DFT results

According to HSE06, PbSn₂Te₃(100) surface (Immm) (film 4.5 angstroms in thickness) has a conduction band minimum below the vacuum level of 3.5 eV.
At the r2SCAN+D3(BJ)+SOC level, hexagonal LaH₃O₃(0001) surface (P6₃/m) (film 7.6 angstroms in thickness) shows a conduction band minimum below the vacuum level of 1.0 eV.
At the WC level, the point defect V_Se⁰ (next to 3 Bi) in a sheet of BiAsSe₃ (45-atom simulation cell) shows a conduction band minimum below the vacuum level of 4.7 eV.
According to sX-LDA, a 2D sheet of LiScI₄ (C2/m) (4L) has a conduction band minimum below the vacuum level of 4.5 eV.
According to LDA, BeCu₂Br₄(100) surface (I4̄2m) (film 5.6 angstroms in thickness) has a conduction band minimum below the vacuum level of 3.6 eV.
At the optB88-vdW level, the (010) surface of Cu2HfS3 (P21/m) (3.6 Å film) shows a conduction band minimum below the vacuum level of 4.4 eV.
According to SG4, HgBiAs(112̄0) surface (R3m) (film 6.0 angstroms in thickness) has a conduction band minimum below the vacuum level of 4.2 eV.
At the HSE06 level, the (100) surface of Hg3Zn2Te5 (C2) (5.0 Å film) shows a conduction band minimum below the vacuum level of 3.0 eV.
At the HISS level, a 2D sheet of CaPS₃ (R3̄) (3L) shows a conduction band minimum below the vacuum level of 3.5 eV.
At the LDA level, CrAsTe(100) surface (Pca2₁) (film 9.4 angstroms in thickness) shows a conduction band minimum below the vacuum level of 4.9 eV.
According to r2SCAN, RbK₂OsO₄(100) surface (I4̄m2) (film 12.7 angstroms in thickness) has a conduction band minimum below the vacuum level of 3.4 eV.
According to HISS, LaPbSbO₆(112̄0) surface (P312) (film 10.9 angstroms in thickness) has a conduction band minimum below the vacuum level of 4.5 eV.
According to BEEF-vdW, Rb₂CaZn₂Se₄(010) surface (C2/m) (film 6.2 angstroms in thickness) has a conduction band minimum below the vacuum level of 3.4 eV.
At the LDA level, a (110) thin film of AgBSe₂ (thickness t ≈ 8 Å (ordered-cell indices)) shows a conduction band minimum below the vacuum level of 4.0 eV.
At the r2SCAN level, ordered Mg₀.₂₅Cd₀.₂₅Zn₀.₅Se(010) surface (Cm) (film 4.1 angstroms in thickness) shows a conduction band minimum below the vacuum level of 3.3 eV.
At the HSE06 level, VCoNi₂Si₅(010) surface (Imm2) (film 3.8 angstroms in thickness) shows a conduction band minimum below the vacuum level of 4.3 eV.
According to HISS, the (001) surface of Ga2GeO5 (Cmcm) (14.4 Å film) has a conduction band minimum below the vacuum level of 3.2 eV.
At the HSE06 level, Ag₂SnTe₃(010) surface (Fdd2) (film 20.3 angstroms in thickness) shows a conduction band minimum below the vacuum level of 4.6 eV.
According to r2SCAN+D3(BJ), a 2D sheet of Sb₂SSeTe (C2/m) (2L) has a conduction band minimum below the vacuum level of 4.6 eV.
At the PBEsol+D3 level, NaBa₂O₆I(110) surface (Fm3̄m) (film 8.8 angstroms in thickness) shows a conduction band minimum below the vacuum level of 3.0 eV.
At the PBEsol level, a 2D sheet of ordered BiSbS₀.₅Te₂.₅ shows a conduction band minimum below the vacuum level of 4.5 eV.
At the MS-B86bl level, the (110) surface of Sn3Se4 (C2/m) (3.8 Å film) shows a conduction band minimum below the vacuum level of 4.4 eV.
According to LDA, MgHg₂Te₃(100) surface (Cmc2₁) (film 6.9 angstroms in thickness) has a conduction band minimum below the vacuum level of 4.0 eV.
According to r2SCAN+rVV10, the (100) surface of Ba2MnB2O6 (C2/m) (12.5 Å film) (remark: not the ground state) has a conduction band minimum below the vacuum level of 0.7 eV.
According to TASK, the (11-20) surface of KLi2As (R-3m) (11.0 Å film) has a conduction band minimum below the vacuum level of 1.1 eV.
At the LDA level, PbSnO₃(112̄0) surface (R3̄) (film 10.9 angstroms in thickness) shows a conduction band minimum below the vacuum level of 3.7 eV.
At the r2SCAN level, the (010) surface of ScAuSnS2Se (Cmcm) (7.0 Å film) shows a conduction band minimum below the vacuum level of 3.7 eV.
According to PBEsol+D3, Al₂BP₂As(100) surface (I4̄m2) (film 7.3 angstroms in thickness) has a conduction band minimum below the vacuum level of 4.8 eV.
At the r2SCAN level, a (100) thin film of Y₂Ge₃N₄O₃ (thickness ≈ 8 Å, indices referred to the ordered cell, P substituted for the outermost N) shows a conduction band minimum below the vacuum level of 5.2 eV.
According to HSE12+SOC, a 2D sheet of ordered PtS₀.₅SeTe₀.₅ (P2₁) (2L) (remark: doubtful) has a conduction band minimum below the vacuum level of 4.3 eV.
According to r2SCAN+rVV10, the point defect Co_Rh in a sheet of RhAlCl₆ (site fraction 1/4) has a conduction band minimum below the vacuum level of 5.5 eV.
At the HSE06 level, the (11-20) surface of CaPdSeO6 (P312) (7.5 Å film) shows a conduction band minimum below the vacuum level of 5.5 eV.